Simulation summary

## Sr2PtAs2 in C2/m
r2SCAN+rVV10 results
optical reflectivity R at 450 nm: 38 %
optical reflectivity R at 550 nm: 34 %
optical reflectivity R at 633 nm: 35 %
optical reflectivity R at 650 nm: 34 %

## In₄NiNd in Cmcm
r2SCAN results
optical reflectivity R at 450 nm: 60 %
optical reflectivity R at 550 nm: 61 %
optical reflectivity R at 633 nm: 59 %
optical reflectivity R at 650 nm: 59 %

## ZnAg₅Mg₂ in Pbam
r2SCAN results
optical reflectivity R at 450 nm: 72 %
optical reflectivity R at 550 nm: 69 %
optical reflectivity R at 633 nm: 77 %
optical reflectivity R at 650 nm: 80 %

## SrBaAs₆ in Cm
r2SCAN+rVV10 results
optical reflectivity R at 450 nm: 39 %
optical reflectivity R at 550 nm: 40 %
optical reflectivity R at 633 nm: 37 %
optical reflectivity R at 650 nm: 36 %

## Ga₂Pt₉W in P4/mmm
r2SCAN results
optical reflectivity R at 450 nm: 62 %
optical reflectivity R at 550 nm: 63 %
optical reflectivity R at 633 nm: 60 %
optical reflectivity R at 650 nm: 60 %

## GaPdBa in P2₁3
r2SCAN results
optical reflectivity R at 450 nm: 43 %
optical reflectivity R at 550 nm: 55 %
optical reflectivity R at 633 nm: 52 %
optical reflectivity R at 650 nm: 51 %

## GaMoTiC in P-6m2
r2SCAN results
optical reflectivity R at 450 nm: 49 %
optical reflectivity R at 550 nm: 45 %
optical reflectivity R at 633 nm: 53 %
optical reflectivity R at 650 nm: 54 %

## AuCo₂Th₂ in Cmmm
r2SCAN results
optical reflectivity R at 450 nm: 57 %
optical reflectivity R at 550 nm: 59 %
optical reflectivity R at 633 nm: 61 %
optical reflectivity R at 650 nm: 61 %

## Pd₃Sc₂ in Cmcm
r2SCAN results
optical reflectivity R at 450 nm: 33 %
optical reflectivity R at 550 nm: 38 %
optical reflectivity R at 633 nm: 42 %
optical reflectivity R at 650 nm: 43 %

## Au₄ZrSc₅ in P4/mmm
r2SCAN results
optical reflectivity R at 450 nm: 34 %
optical reflectivity R at 550 nm: 43 %
optical reflectivity R at 633 nm: 53 %
optical reflectivity R at 650 nm: 55 %

## Sn₃AgPt₄Ca₂ in P-4m2
r2SCAN results
optical reflectivity R at 450 nm: 42 %
optical reflectivity R at 550 nm: 57 %
optical reflectivity R at 633 nm: 63 %
optical reflectivity R at 650 nm: 64 %

## Al₇Ni₅Sc in Imm2
r2SCAN results
optical reflectivity R at 450 nm: 50 %
optical reflectivity R at 550 nm: 50 %
optical reflectivity R at 633 nm: 51 %
optical reflectivity R at 650 nm: 53 %

## Pt₄Co₅ in I4/mmm
r2SCAN results
optical reflectivity R at 450 nm: 65 %
optical reflectivity R at 550 nm: 66 %
optical reflectivity R at 633 nm: 67 %
optical reflectivity R at 650 nm: 68 %

## ScIrGe in P4/nmm
r2SCAN results
optical reflectivity R at 450 nm: 49 %
optical reflectivity R at 550 nm: 48 %
optical reflectivity R at 633 nm: 38 %
optical reflectivity R at 650 nm: 37 %

## SnTl₂La in P4/mmm
r2SCAN results
optical reflectivity R at 450 nm: 60 %
optical reflectivity R at 550 nm: 69 %
optical reflectivity R at 633 nm: 72 %
optical reflectivity R at 650 nm: 72 %

## PtNi₃Se₈ in R-3m
r2SCAN+rVV10 results
optical reflectivity R at 450 nm: 49 %
optical reflectivity R at 550 nm: 49 %
optical reflectivity R at 633 nm: 51 %
optical reflectivity R at 650 nm: 50 %